At the PET-OMAD-S (machine-learned potential) level, the Nb-Ni-Ru compound Nb₈Ni₃Ru (C2/m) shows an atomic volume of 15.4 Å³/atom.
According to BEEF-vdW, Ba₂SrH₃O₃Br₃ (R3) (uniaxial [11-20] strain of +2%, laterally clamped) has an energy relative to the unstrained structure of 1.231 meV per atom and a uniaxial stress (+ tensile, − compressive) of 1.037 GPa.
At the r²SCAN level, ordered HgS₀.₆₂₅Te₀.₃₇₅ (P3m1) (remark: without LO-TO splitting) shows a maximum zone-center phonon frequency (no LO-TO splitting) of 269 1/cm.
According to GGA-PBEsol, gold manganese sulfide (AuMnS₂) (R-3m) (same cell size and shape as AuCoS₂) (remark: without LO-TO splitting) has a maximum zone-center phonon frequency (no LO-TO splitting) of 494 1/cm.
At the DFT-LDA level, the Mo-Ni compound MoNi₅ (Cmmm) shows an atomic volume of 10.8 Å³/atom.
At the r²SCAN level, Rb2K3AgO2Te (Pmm2) (+2% biaxial strain in the (100) plane) shows an energy relative to the unstrained structure of 3.932 meV per atom and a direction-averaged in-plane stress σ_ip (positive for tension) of 0.951 GPa.
At the PET-OMat-S (machine-learned potential) level, barium lead sulfide (BaPb₂S₃) (P-3m1) (remark: without LO-TO splitting) shows a maximum zone-center phonon frequency (no LO-TO splitting) of 230 1/cm.
At the WC level, TiCuZnAl (Pmmm) shows a density of states N(E) averaged over approximately E_F ± 0.2 eV of 0.698 states/eV per atom and an average electron speed at the Fermi level of 3.590 10⁵ m/s.
At the PET-MAD-S 1.6 (machine-learned potential) level, Cu2HgSnTe4 (I-42m) (+0.75% biaxial strain in the (001) plane) shows an energy relative to the unstrained structure of 0.500 meV per atom and a direction-averaged in-plane stress σ_ip (positive for tension) of 0.359 GPa.
According to rev-vdW-DF2, NaLaTe2 (R-3m) has a harmonic average of the effective mass of holes over crystal directions of 0.834 mₑ.
According to r²SCAN, the Zr-Au-Sn compound ZrAuSn₂ (P4/mmm) has a density of states N(E) averaged over approximately E_F ± 0.2 eV of 0.453 states/eV per atom and an average electron speed at the Fermi level of 6.174 10⁵ m/s.
According to GGA-PBEsol, zinc gallium germanide (Zn₄GaGe) (Pmmm) has a density of states N(E) averaged over approximately E_F ± 0.2 eV of 0.307 states/eV per atom, a Drude plasma energy ħω_p averaged over directions of 9.789 eV and a ρ_0λ averaged over transport directions of 7.136 10⁻¹⁶ Ω m².